Task: estimate the AM05 result for GaInB₃As₅ in Cm, #8 (remark: doubtful: it includes the strain energy of another functional's geometry).
Answer: energy of mixing from GaB4As5 and GaIn4As5 in the Cm structure 114.0 meV/atom